Calculated properties

1. trigonal Ni2Al3 in P-3m1, no. 164, fluorine trapped by the nickel vacancy, F adjacent to 2 Al, relative to the defect-free crystal and gas-phase F2, pure Ni as reservoir for the removed Ni: PBEsol on rescaled r²SCAN geometries (remark: not checked against measurements) solution energy E_sol excluding zero-point energy -1.28 eV, E_sol incl. r2SCAN ZPE -1.26 eV
2. O vacancy in amorphous In–Sn–O with a cation ratio In:Sn of 9:1, mean over sites, Fermi level at the conduction band minimum, against ½O2: DD-PBE0 (remark: a learned potential made the glass; not checked against measurements; some of its traps are shallow in r2SCAN, and may ionise in a larger cell; at some sites another trap is over 1 eV lower) energy of formation for charge state 0 3.60 eV
3. the reaction CH3I* → CH3* + I* on Si-terminated ZrSi2(021) (axes c < a < b): r²SCAN+rVV10//rev-vdW-DF2 (remark: the same calculation in rev-vdW-DF2 missed its lab check) activation barrier relative to the adsorbed reactant 0.78 eV, energy of the activated complex relative to the reactant in the gas phase 0.03 eV
4. a-InGaZnO (In:Ga:Zn = 1:2:1), O atom (bonded to 1 In, 1 Ga and 2 Zn; 2.68 Å from the defect) at interstitial H (charge -1; as H on metal; nearest metals Ga at 1.6 Å, Zn at 2.6 Å, Ga at 2.8 Å, Zn at 2.9 Å and In at 3.0 Å): DFT-r2SCAN (remark: such values missed their lab check; a learned potential made the glass; usually not the lowest form at this charge; includes a lasting rearrangement of the glass) NQCC C_Q for ¹⁷O -3.03 MHz, electric field gradient asymmetry parameter 0.70
5. protonolysis reaction Ta(NH2)2Br3(g) + NH3(g) → Ta(NH2)3Br2(g) + HBr(g): PW6B95-D3(BJ)//ωB97X-D3(BJ) (remark: the same calculation in ωB97M-V missed its lab check on activation energies; the saddle lies below the separated products) 298 K activation enthalpy for the singlet channel measured from the separated-reactant asymptote 32.7 kJ mol⁻¹
6. (0001) surface of fluorinated α-Al2O3, 10.2 F atoms/nm², ligand transfer F* + SiBr4 → Br* + SiFBr3, which hands Br to a top Al atom (originally bonded to 2 O and 2 F), 1.37 nm^2 surface supercell: transition-state theory on rev-vdW-DF2//r²SCAN+rVV10 (remark: r2SCAN+rVV10 missed its lab check on barriers; the starting site has a lower form) log10 of the rate in s⁻¹ at which a free site reacts over the barrier with the gas at 1 Torr, 150 °C -4.2, log10 of the rate in s⁻¹ at which a free site reacts over the barrier with the gas at 1 Torr, 250 °C -3.3, log10 of the rate in s⁻¹ at which a free site reacts over the barrier with the gas at 1 Torr, 350 °C -2.8, log10 of the surface reaction rate constant in s⁻¹ at 150 °C, from the adsorbed state 5.6, log10 of the surface reaction rate constant in s⁻¹ at 250 °C, from the adsorbed state 6.8, log10 of the surface reaction rate constant in s⁻¹ at 350 °C, from the adsorbed state 7.7
7. wurtzite AlN in P63mc, Ca on Al's site next to interstitial H, charge +1, spin 1/2, about C1 symmetry, nucleus: Al with 4 N at 1.85 to 1.94 Å, 1.94 Å from the atom with the most spin: PBEsol on HSE06 geometries ²⁷Al quadrupolar coupling constant 7.85 MHz, net spin within the atom's Voronoi cell 0.001 electrons
8. gas-phase dissociative electron attachment e⁻ + Te(tBu)Cl → TeCl⁻ + tBu: ωB97M-V//ωB97X-D3(BJ) (remark: not checked against measurements) E_th (thermochemical, 0 K) -0.25 eV
9. third transition state in the aqueous cleavage of the Si-P bond of SiH2(OH)-PH2 (a cluster model of phosphorus-doped silicon) by water (helped by H3PO4), 3 further explicit waters, etchant at 1 mol/L, associative path; at this point: Si-P breaks and 4 H transfers: B3LYP-D4/C-PCM Si(central)–P(leaving) bond length 2.852 angstrom, unsigned wavenumber of the imaginary mode 61 cm-1
10. clean (001)-oriented monoclinic HfO2 surface, O atom (bonded to C, and to 2 Hf of the surface) of intact adsorbed CoCp(CO)2, surface concentration Γ = 0.95 nm⁻²: r²SCAN ΔSCF on r²SCAN+rVV10 geometries (remark: its lab check passed, but had no case like this; the surface is metastable, as it has a lower form; a bond of the surface opens; less sure, as electrons probably drifted into a level that the hole pulls down) O 1s BE (vs. E_vac of the adsorbate-free surface, one-point calibration to experiment) 537.62 eV, XPS chemical shift of O 1s from the substrate component 1.57 eV, core-hole screening contribution to the O 1s BE shift relative to the substrate signal 0.43 eV
11. tetragonal ordered AlSb0.5As0.5 in P-4m2, no. 115, Al-site Fe (FeAl), ordered alloy: DD-RSH-CAM (remark: spin-orbit coupling matters here, and is left out; may be too deep; less sure for a partly filled d or f shell; this method missed its lab check) (0/-) acceptor level above the valence band 0.46 eV, (0/-) acceptor level below the conduction band 0.97 eV
12. monoclinic ZrO2, Zr-site Tc (TcZr), N↑ − N↓ equivalent to 1 μB at q = +2 and 2 μB at q = +1: DFT-r2SCAN ΔQ in the one-dimensional configuration coordinate diagram (+2/+1) 1.81 amu^½ Å, ΔR_max between charge states +2 and +1 0.10 angstrom
13. α-cristobalite SiO2(101) with 4.9 single silanols per nm², Si atom (in C6H18ClInSbSi2; bonded to 3 C and Sb; one of 2 alike) of the adsorbed product of the step O-InCl2* + Sb(SiMe3)3 → O-InCl(Sb(SiMe3)2)* + SiMe3Cl (earlier: InCl3 monomer binds at O-H and loses Cl as HCl), coverage 0.61 per nm²: r²SCAN ΔSCF on r²SCAN+rVV10 geometries (remark: not checked against measurements; the product may have lower forms; less sure, as electrons probably drifted into a level that the hole pulls down) core-level Si 2p3/2 binding-energy shift (relative to Si bonded to 3 C and Sb in gaseous Sb(SiMe3)3) 0.31 eV, final-state (screening) part of the Si 2p3/2 shift (relative to Si bonded to 3 C and Sb in gaseous Sb(SiMe3)3) -0.51 eV
14. amorphous InGaZnO4 with 6.9 OH per nm², band of the bend of OH bonded to Ga and In (the 3rd highest in wavenumber of 3 such; one mode per cell) at the reacting site after the step O-H* + O-SiH2(NEt2)* → (O)2SiH2* + HNEt2 (earlier: SiH2(NEt2)2 binds at O-H and loses NEt2 as HNEt2), 1.2 nm² cell: DFT-PBEsol (remark: not checked against measurements; one small patch, and a learned potential made the glass; the product may have lower forms; rough, from few k-points) integrated IR absorption intensity per cell, summed over both in-plane polarisations 48 km/mol
15. clean rutile SnO2 (110) surface, ordered monolayer of the amine C4H11N (R-NH2 → RNH2*, R = butyl), 2.33 molecules/nm², 1 per cell: BEEF-vdW on rev-vdW-DF2 geometries (remark: not checked against measurements; sensitive to the slab's thickness) energy change per molecule on reaction of the gas with the uncoated surface (negative if energy is released) -1.74 eV
16. wurtzite GaN in P63mc, Mg on Ga's site next to Mn on Ga's site, charge 0, spin 3/2, about Cs symmetry, nucleus: Mn with 4 N at 1.81 to 1.94 Å, part of the defect and with the most spin: r²SCAN on HSE06 geometries (remark: not checked against measurements) ⁵⁵Mn NQCC (eQV_zz/h) 66.1 MHz
17. bulk CdF2 in Fm-3m, etch reaction CdF2(s) + 2 C2H6(g) → Cd(C2H5)2(g) + 2 HF(g): rev-vdW-DF2//r²SCAN+rVV10 (remark: only r2SCAN+rVV10 has a lab check's verdict) overall reaction energy per atom removed 4.09 eV
18. substrate-free Hf0.5Zr0.5O2 film with a thickness of 8 cation layers, cut parallel to the (011) plane of the polar Pca21 crystal, polarized along c, alternating planes of hafnium and zirconium, 1 oxygen per 37 Å² of each face exchanged one-to-one for NH: r²SCAN on r²SCAN+rVV10 geometries (remark: not checked against measurements; it may have no barrier to the lower form; sensitive to the arrangement of H; only metastable) vacuum level of the positively polarized surface relative to the negatively polarized surface -1.13 eV
19. antipolar orthorhombic (Pbca) ZrO2 with Ca on 6.25% of the cation sites and compensating vacancies on 3.12% of the O sites, clamped to the polar phase's (001) plane at -2% biaxial strain, in its own lowest orientation, one quasi-random Zr30Ca2O62 cell: r²SCAN+rVV10 mean Ca charge state from Bader partitioning, positive for electron loss 1.59 e, mean Zr charge state from Bader partitioning, positive for electron loss 2.68 e, mean O charge state from Bader partitioning, positive for electron loss -1.35 e
20. amorphous AlOF, ligand transfer F* + SiCl(CH3)3 → Cl* + SiF(CH3)3, which hands Cl to a top Al atom (originally bonded to 4 F and 2 O), 1.39 nm^2 surface supercell: transition-state theory on rev-vdW-DF2//r²SCAN+rVV10 (remark: r2SCAN+rVV10 missed its lab check on barriers; one site of one small amorphous model; the starting site has a lower form) log10 of the surface reaction rate constant in s⁻¹ at 150 °C, from the adsorbed state 0.3, log10 of the surface reaction rate constant in s⁻¹ at 250 °C, from the adsorbed state 2.6, log10 of the surface reaction rate constant in s⁻¹ at 350 °C, from the adsorbed state 4.2
21. formation of [Co(NO3)2(H2O)4]⁺ from [Co(NO3)(H2O)5]²⁺ and NO3⁻ with release of H2O in aqueous solution, ligand, in any protonation state: nitrate: LC-ωPBE-D3(BJ)/SMD//B3LYP-D4 with no outer waters (remark: the same calculation in ωB97M-V/SMD missed its lab check; the method's mean absolute error on like measurements is 10.4 log units) log10 of the stability constant at 25 °C 3.0
22. gaseous Zn(nPr), name: propylzinc: binary-encounter-Bethe (BEB) theory on G0W0 levels//ωB97X-D3(BJ) (remark: this method missed its lab check) maximum total EI cross section 12.5 Å²
23. ZnO, O-site P (PO), N↑ − N↓ equivalent to 1 μB at q = +4 and 0 μB at q = +3: DFT-HSE06 (remark: it has rearranged away from the named sites; one charge is never the lowest (negative U); the same atoms are lower as another defect; an unsure charge correction; such energies were too low in their lab check) vertical transition energy for radiative electron capture, initial charge state +4 0.59 eV, E_abs for hole photoemission to the valence band from q = +4 (vertical) 1.95 eV
24. transition state 2 of the aqueous-phase WO2(OH)-OWO2OH + H3PO4 reaction (W–O scission, cluster model of WO3), 3 further explicit waters, etchant at 1 mol/L, a path on which the metal first binds the new group; at this point: W-O breaks: B3LYP-D4/C-PCM W(central)–O(leaving) bond length 3.243 angstrom, unsigned wavenumber of the imaginary mode 56 cm-1